Au3 Nb10 Rh1 Ta2 (Pmmm) by r2SCAN, from the optical spectrum => Drude plasma frequency 2.65 eV
Be2GeSiP4 (I-4) by r2SCAN+rVV10 => D_calc 2.97 g cm⁻³, E_hull (compound itself excluded from the hull) 0 meV atom⁻¹, atomization energy per atom 4.25 eV per atom
Bi1 Pd1 (P6_3/mmc) by r2SCAN meta-GGA => room-temperature resistivity 11 uOhm cm
vanadium(III) sulfate (P2_1/c) by r2SCAN+U => total magnetic moment per atom 0.2 μB/atom
Cu2 Se3 Si1 (Cc) by r2SCAN's bands fitted to HSE06's (with spin-orbit coupling) => HSE06+SOC band gap of the bands used 1.47 eV
As1 C4 Ge1 Ti6 (P-6m2) by r2SCAN meta-GGA => incompressibility 193 GPa
Sc3PtCu2 (P-3m1) by r2SCAN meta-GGA => incompressibility 113 GPa
marcasite-type RuP2 (Pnnm) by r2SCAN meta-GGA => shear modulus of elasticity 152 GPa, tensile modulus 365 GPa